| Crystal | Space group | Theory | Result |
|---|---|---|---|
| O₂SSeSr₂Zn₂ | P3m1 | r2SCAN | average on-site IFC (Sr) 118 N/m; average on-site IFC (Zn) 127 N/m; average on-site IFC (O) 157 N/m; average on-site IFC (Se) 110 N/m; average on-site IFC (S) 98 N/m |
| ScNbCo2Bi2 | Pmn21 | r2SCAN | average on-site IFC (Sc) 129 N/m; average on-site IFC (Nb) 189 N/m; average on-site IFC (Co) 161 N/m; average on-site IFC (Bi) 187 N/m |
| O₃ScV | R-3 | r²SCAN+U | average on-site IFC (Sc) 256 N/m; average on-site IFC (V) 282 N/m; average on-site IFC (O) 186 N/m |
| AgBiO₈W₂ | I-4 | r2SCAN | average on-site IFC (Ag) 55 N/m; average on-site IFC (Bi) 116 N/m; average on-site IFC (W) 944 N/m; average on-site IFC (O) 243 N/m |
| Cu2CdSiTeS3 | Cm | r2SCAN | average on-site IFC (Cu) 56 N/m; average on-site IFC (Cd) 83 N/m; average on-site IFC (Si) 246 N/m; average on-site IFC (Te) 150 N/m; average on-site IFC (S) 151 N/m |
| As₂Ba₂FeO₆ | C2/m | r²SCAN+U | average on-site IFC (Ba) 98 N/m; average on-site IFC (Fe) 131 N/m; average on-site IFC (As) 438 N/m; average on-site IFC (O) 178 N/m |
| lacroixite (AlFNaO₄P) | - | r2SCAN | average on-site IFC (Na) 75 N/m; average on-site IFC (Al) 336 N/m; average on-site IFC (P) 1033 N/m; average on-site IFC (O) 367 N/m; average on-site IFC (F) 195 N/m |
| FFeO | Pnma | r²SCAN+U | average on-site IFC (Fe) 285 N/m; average on-site IFC (O) 235 N/m; average on-site IFC (F) 108 N/m |
| NbNi3 | Pmmn | r2SCAN | average on-site IFC (Nb) 196 N/m; average on-site IFC (Ni) 144 N/m |
| AgCuSe | Cmcm | r2SCAN | average on-site IFC (Ag) 59 N/m; average on-site IFC (Cu) 64 N/m; average on-site IFC (Se) 131 N/m |
| AlLi₃N₂ | Ia-3 | r2SCAN | average on-site IFC (Li) 98 N/m; average on-site IFC (Al) 344 N/m; average on-site IFC (N) 240 N/m |
| HoPdBi | F-43m | r2SCAN | average on-site IFC (Ho) 113 N/m; average on-site IFC (Pd) 93 N/m; average on-site IFC (Bi) 124 N/m |
| Cs2Ga2As2O | C2/m | r²SCAN+rVV10 | average on-site IFC (Cs) 39 N/m; average on-site IFC (Ga) 169 N/m; average on-site IFC (As) 122 N/m; average on-site IFC (O) 147 N/m |
| MnNbO₃ | P-1 | r²SCAN+U | average on-site IFC (Mn) 130 N/m; average on-site IFC (Nb) 440 N/m; average on-site IFC (O) 191 N/m |
| Si(NH3)2F4·2NH3 | Cmce | r²SCAN+rVV10 | average on-site IFC (Si) 604 N/m; average on-site IFC (N) 827 N/m; average on-site IFC (H) 265 N/m; average on-site IFC (F) 168 N/m |
| Cs₂H₄Pd | P4₂/mnm | r²SCAN+rVV10 | average on-site IFC (Cs) 28 N/m; average on-site IFC (Pd) 290 N/m; average on-site IFC (H) 75 N/m |